{"compound": "Ba2SnTe3", "space_group": "P-3m1, #164", "method": "rVV10", "remark": "doubtful: it includes the strain energy of another functional's geometry", "formation enthalpy [eV/atom]": -1.28}
{"compound": "SnGa4S7", "space_group": "Pc, #7", "system": "under biaxial strain of -1% in the (001) plane", "method": "DFT (r2SCAN)", "longest Ga bond length in the first coordination shell [angstrom]": 2.337, "relative change in the (001) interplanar spacing [%]": 0.428}
{"compound": "ordered In0.2Al0.8P0.2As0.8", "space_group": "Imm2, #44", "method": "MACE-MPA-0 (machine-learned potential)", "volume per atom [Å³ per atom]": 23.9}
{"compound": "KCoO2", "space_group": "R-3m, #166", "method": "DFT (PBEsol)", "remark": "doubtful", "calculated VBM–CBM gap [eV]": 0.88}
{"compound": "Na2BeGeP2", "space_group": "P3m1, #156", "method": "hybrid DFT (HSE06)", "calculated VBM–CBM gap [eV]": 1.85}
{"compound": "VBAsO", "space_group": "P4/nmm, #129", "method": "HSEsol", "net spin moment [μB per atom]": 0.66}
{"compound": "FeAsO4 (ferric arsenate)", "space_group": "C2, #5", "method": "LC-ωPBE", "net spin moment [μB per atom]": 0.00}
{"compound": "Sc2Al", "space_group": "P63/mmc", "method": "optB88-vdW", "calculated VBM–CBM gap [eV]": 0.00}
{"compound": "Ba3Cu6SiGe2", "space_group": "C2/c, #15", "method": "DFT (r2SCAN)", "volume per atom [Å³ per atom]": 21.8}
{"compound": "Sr2BiSbO2S3", "space_group": "P1, #1", "method": "hybrid DFT (HSE06)", "calculated VBM–CBM gap [eV]": 1.87}
{"compound": "SnPtSSe3", "space_group": "Pm, #6", "method": "r²SCAN+rVV10", "formation enthalpy [eV/atom]": -0.48}
{"compound": "ZrTa2Mo2C5", "space_group": "C2/m, #12", "system": "under biaxial strain of +3% in the (100) plane", "method": "DFT (r2SCAN)", "volume per atom [Å³ per atom]": 11.8}
{"compound": "NpNi2Pb2", "space_group": "I4/mmm", "method": "DFT (LDA)", "electronic density of states near the Fermi level (within about 0.4 eV) [states/eV per atom]": 2.254, "maximum site-projected spin moment [μB]": 3.923}
{"compound": "Zr4N3O", "space_group": "Cmmm", "method": "SOGGA", "volume per atom [Å³ per atom]": 11.7}
{"compound": "Pt8Al", "space_group": "I4/mmm, #139", "system": "uniaxially strained by -2% along [001]", "method": "GFN1-xTB (tight binding)", "energy difference ΔE with respect to the unstrained lattice [meV/atom]": 1.800, "uniaxial stress (+ tensile, − compressive) [GPa]": -1.714}
{"compound": "Ta3W2Mo3", "space_group": "Pmmm, #47", "system": "under biaxial strain of +1% in the (001) plane", "method": "rev-vdW-DF2", "calculated VBM–CBM gap [eV]": 0.00}